DFT results

HPSr₂ [R-3m]; r2SCAN; energy of formation -0.96 eV per atom
Mn₂O₃ [I4/m]; r2SCAN; energy of formation -1.91 eV per atom [lab value: Mn2O3 (cubic, Ia-3): formation enthalpy -959 kJ/mol]
Ca₃F₄Mg₂N₂ [Immm], non-spin-polarized; r2SCAN; energy of formation -2.74 eV per atom
AlCsI₄ [I4₁/amd]; r²SCAN+rVV10; energy of formation -1.11 eV per atom